Computed values

1. Mn3Al2B2(131) slab in Cmmm: r2SCAN meta-GGA work function 4.38 eV
2. TiVMo2(331) slab in Fm-3m: r2SCAN meta-GGA work function 4.24 eV